{"compound": "pristine TiN(100)", "system": "reaction Mo(CO)6 → Mo(CO)5* + CO* at a full inhibitor layer of benzotriazole (bound by benzotriazole → C6H4N3* + ½ H2; 5.0 per nm²), less one molecule per cell,, 1.78 nm² cell, gas at 10 Pa", "method": "transition-state theory on optB88-vdW//r2SCAN+rVV10", "remark": "not checked against measurements; a higher saddle may lie on the way; with estimated vibrations", "Arrhenius activation energy for reaction from the adsorbed state (250 °C) [eV]": 3.54, "log10 of the rate constant from the adsorbed state in s⁻¹ at 250 °C": -23.5, "log10 of the reaction probability at 250 °C": -36.2}
{"compound": "amorphous HfO₂ with 6.7 OH/nm²", "system": "reaction O-H* + HfCpCl3 → O-Hf(C5H5)Cl2* + HCl (HfCpCl3 = trichloro(cyclopentadienyl)hafnium) at a full inhibitor layer of acetylacetone (enol) (bound by Hacac + OH* → C5H7O2* + H2O; 3.3 per nm²), 1.19 nm² cell", "method": "ωB97M-V//r2SCAN+rVV10", "remark": "not checked against measurements; a surface atom is drawn up, over an unknown barrier; an unconfirmed saddle; one patch of a glass that a learned potential made", "transition-state energy relative to the separated reactants [eV]": 1.68, "change in transition-state energy on inhibition, inhibited minus uninhibited, most favourable site on each surface [eV]": 2.85}
{"compound": "bare W(110)", "system": "reaction C11H26NSi* + H2O → C11H27NSi + OH* at a full inhibitor layer of (dimethylamino)dimethyl(octyl)silane (bound by SiMe2(nOct)(NMe2) → SiC11H26N* + CH3*; 1.3 per nm²), 1.48 nm² cell, gas at 10 Pa", "method": "transition-state theory on rev-vdW-DF2//r2SCAN+rVV10", "remark": "r2SCAN+rVV10 missed its lab check on layers' densities and losses; crowded by its periodic images; the products lie above the transition state; with estimated vibrations", "Arrhenius activation energy for reaction from the adsorbed state (250 °C) [eV]": 0.43, "log10 of the rate constant from the adsorbed state in s⁻¹ at 250 °C": 9.0, "log10 of the reaction probability at 250 °C": -10.3}
{"compound": "bare Ru(0001)", "system": "reaction MoOCl4 → MoCl4* + O*, 1.01 nm² cell", "method": "rev-vdW-DF2//r2SCAN+rVV10", "remark": "r2SCAN+rVV10 missed its lab check on barriers; a higher saddle may lie on the way; a lower path may exist", "transition-state energy relative to the separated reactants [eV]": -3.88, "highest barrier measured from an on-path minimum [eV]": 0.16}
{"compound": "alpha-cristobalite SiO₂(101) with a surface Cl concentration of 4.9 atoms nm⁻²", "system": "RuO4 adsorbed, 1.63 nm² cell, gas at 10 Pa", "method": "transition-state theory on HSE06-D3(BJ)//r2SCAN+rVV10", "remark": "not checked against measurements", "log10 of the equilibrium fractional coverage by the intact molecule at 250 °C, ignoring reactions": -7.8}
{"compound": "bare Cu(111) surface", "system": "reaction CoCp(CO)2 → Co(C5H5)(CO)* + CO* (CoCp(CO)2 = dicarbonyl(cyclopentadienyl)cobalt) at a full inhibitor layer of acetylacetone (enol) (bound by Hacac → C5H7O2* + ½ H2; 2.7 per nm²), less one molecule per cell,, 1.48 nm² cell", "method": "r2SCAN+rVV10", "remark": "an unconfirmed saddle; the inhibitors move aside, over an unknown barrier", "reacting Co···C separation at the transition state [Å]": 2.39, "reacting Co···Cu separation at the transition state [Å]": 2.51, "reacting C···Cu separation at the transition state [Å]": 1.95}